Simulation summary

formula, system, method, remark, result
amorphous In-Zn mixed oxide with a molar In-to-Zn ratio of 5:1, "O atom (bonded to 2 In and 2 Zn at 1.94 to 2.19 Å), sample 1, generated by quenching, no defect introduced", HSE06 on r²SCAN geometries, such values missed their lab check; a learned potential made the glass, quadrupole coupling C_Q of ¹⁷O -1.56 MHz
amorphous InGaZnO4 generated with a cooling rate of 270 K/ps, "O atom (bonded to 2 Ga and 1 Zn; 3.58 Å from the defect) at an O vacancy (charge +2; the missing O was bonded to 3 In and 1 Ga; nearest metals In at 2.0 Å, In at 2.2 Å, Ga at 2.8 Å, In at 2.8 Å and In at 3.5 Å)", HSE06 on r²SCAN geometries, such values missed their lab check; a learned potential made the glass; the structure isn't a minimum in HSE06; includes a lasting rearrangement of the glass, quadrupole coupling C_Q of ¹⁷O 4.60 MHz
amorphous In-Zn oxide (In:Zn = 1:3), "O atom (bonded to 2 In and 2 Zn; 3.90 Å from the defect) at an O vacancy holding two H (charge 0; as two H on metals; the missing O was bonded to 1 In and 3 Zn; nearest metals Zn at 2.1 Å, Zn at 2.1 Å, Zn at 2.3 Å, In at 2.3 Å and Zn at 3.2 Å)", HSE06 on r²SCAN geometries, such values missed their lab check; a learned potential made the glass, quadrupole coupling C_Q of ¹⁷O -2.45 MHz
amorphous indium gallium zinc oxide with an atomic ratio of In:Ga:Zn = 4:1:1, "O atom (bonded to 3 In and 1 Zn; 3.67 Å from the defect) at interstitial H (charge -1; as a hydroxyl; nearest metals In at 2.4 Å, Zn at 2.6 Å, In at 2.8 Å, In at 2.8 Å and In at 3.1 Å)", r2SCAN, "such values missed their lab check; a learned potential made the glass; metals trap two of the electrons, and in HSE06 such forms are almost never as stable as charge +1; includes a lasting rearrangement of the glass", quadrupole coupling C_Q of ¹⁷O 4.05 MHz; field-gradient asymmetry η 0.28
amorphous indium gallium zinc oxide with an atomic ratio of In:Ga:Zn = 1:3:6, "O atom (bonded to 3 Ga and 1 Zn at 1.83 to 2.11 Å), sample 2, generated by quenching, no defect introduced", HSE06 on r²SCAN geometries, such values missed their lab check; a learned potential made the glass, quadrupole coupling C_Q of ¹⁷O 2.90 MHz
amorphous indium gallium zinc oxide with an atomic ratio of In:Ga:Zn = 10:1:1, "O atom (bonded to 2 In, 1 Ga and 1 Zn at 1.86 to 2.57 Å), sample 1, generated by quenching, no defect introduced", r2SCAN, such values missed their lab check; a learned potential made the glass, quadrupole coupling C_Q of ¹⁷O 2.37 MHz; field-gradient asymmetry η 0.52
amorphous In-Ga-Zn oxide (In:Ga:Zn = 5:1:3), "O atom (bonded to 2 In and 1 Ga; 3.94 Å from the defect) at interstitial H (charge -1; as H on metal; nearest metals Zn at 1.7 Å, Ga at 1.7 Å, Zn at 2.8 Å, Zn at 2.9 Å and Ga at 3.1 Å)", LAK on r²SCAN geometries, such values missed their lab check; a learned potential made the glass; usually not the lowest form at this charge; includes a lasting rearrangement of the glass, quadrupole coupling C_Q of ¹⁷O 5.40 MHz
amorphous In-Zn oxide (In:Zn = 1:1), "O atom (bonded to 3 In; to 3 In and 1 Zn without the defect; 3.32 Å from the defect) at interstitial H (charge -1; as a hydroxyl; nearest metals Zn at 2.2 Å, Zn at 2.4 Å, In at 2.6 Å, In at 2.6 Å and In at 2.7 Å)", r2SCAN, "such values missed their lab check; a learned potential made the glass; metals trap two of the electrons, and in HSE06 such forms are almost never as stable as charge +1; includes a lasting rearrangement of the glass", quadrupole coupling C_Q of ¹⁷O 4.76 MHz; field-gradient asymmetry η 0.70
amorphous In-Ga oxide (In:Ga = 1:2), "O atom (bonded to 3 Ga; 3.77 Å from the defect) at interstitial H (charge -1; as H on metal; nearest metals In at 1.9 Å, In at 1.9 Å, Ga at 2.7 Å, Ga at 2.8 Å and Ga at 3.3 Å)", HSE06 on r²SCAN geometries, such values missed their lab check; a learned potential made the glass; usually not the lowest form at this charge, quadrupole coupling C_Q of ¹⁷O 4.98 MHz
a-Ga2O3, "O atom (bonded to 3 Ga; 2.41 Å from the defect) at interstitial H (charge -1; as H on metal; nearest metals Ga at 1.5 Å, Ga at 2.3 Å, Ga at 3.0 Å, Ga at 3.4 Å and Ga at 3.5 Å)", HSE06 on r²SCAN geometries, such values missed their lab check; a learned potential made the glass; usually not the lowest form at this charge; includes a lasting rearrangement of the glass, quadrupole coupling C_Q of ¹⁷O 6.76 MHz
amorphous indium gallium zinc oxide with an atomic ratio of In:Ga:Zn = 3:1:1, "O atom (bonded to 2 In and 1 Zn at 1.87 to 2.11 Å), sample 3, generated by quenching, no defect introduced", LAK on r²SCAN geometries, such values missed their lab check; a learned potential made the glass, quadrupole coupling C_Q of ¹⁷O 4.91 MHz
amorphous indium gallium zinc oxide with an atomic ratio of In:Ga:Zn = 2:2:1, "O atom (bonded to 1 In and 2 Ga at 1.84 to 2.03 Å), sample 1, generated by quenching, no defect introduced", HSE06 on r²SCAN geometries, such values missed their lab check; a learned potential made the glass, quadrupole coupling C_Q of ¹⁷O 5.28 MHz